Simulation summary

When KAs4O6Br (P6/mmm) is calculated with r²SCAN+rVV10, the rms displacement of Br along c at 298 K is 0.204 Å and the rms thermal displacement of Br atoms normal to the c axis at 298 K is 0.141 Å.